Calculated properties

With r2SCAN+rVV10, we obtain for Rb$_{3}$Pr$_{2}$PmS$_{6}$ [C2/m] an energy offset between the first and second valence bands of 0.00 eV.
Calculations on Pb$_{2}$CrF$_{7}$ [P2$_{1}$/c] with r2SCAN+U yield a size of the spin moment per chromium atom with spin-orbit interaction included of 2.38 μ_B and a total spin mag. moment incl. SO coupling of 3.00 μB per formula unit.
With r²SCAN, we obtain for Yb$_{2}$TcH$_{6}$ [Fm$\bar{3}$m] an Yb 5d PDOS at E$_{F}$ (states/eV/Yb atom) of 0.033, an Yb 4f PDOS at E$_{F}$ (states/eV/Yb atom) of 5.22, a Tc 4d PDOS at E$_{F}$ (states/eV/Tc atom) of 0.19 and a H 1s PDOS at E$_{F}$ (states/eV/H atom) of 0.012.
Calculations on CeCu2NpO2S2 [P4mm] with r²SCAN yield a conduction-band density-of-states effective mass of 1.4 mₑ, an effective conduction band density of states (300 K) of 4e+19 cm^-3, a spacing of the two lowest conduction bands in the spin channel of the CBM of 0.40 eV, an energy distance to the bottom of the conduction band of opposite spin of 0.40 eV, an effective mass of a hole (m*$_{h}$) of 20 mₑ and a density-of-states mass m$_{d}$* for holes of 12 mₑ.
Calculations on Ca$_{2}$AgWO$_{6}$ [P1] with r²SCAN yield an atomic volume of 13 Å³/atom.
With r2SCAN+U+rVV10, we obtain for K$_{2}$MoOCl$_{5}$ [Pnma] an incompressibility of 19 GPa.
With r2SCAN+rVV10, we obtain for Cs$_{3}$Eu$_{4}$Cl$_{12}$ [Im$\bar{3}$] a Bader volume averaged over Cs sites of 39.9 Å^3, a Bader volume averaged over Eu sites of 19.2 Å^3 and a Bader volume averaged over Cl sites of 35.6 Å^3.
Calculations on TiPdZnAl [F-43m] with r²SCAN yield a reflectivity (450 nm) of 39 %, a reflectivity (550 nm) of 40 %, a reflectivity (633 nm) of 48 % and a reflectivity (650 nm) of 50 %.